Simulation summary

LDA run on SnS-structured monolayer SnSiSeTe with Si and Se uppermost and Sn and Te lowermost, uniform P reversal, clamped lattice (remark: not checked against measurements; the gap closes away from the polar form, so it's sensitive to the k-mesh) finished: polarization switching barrier = 213.24 meV per 4-atom cell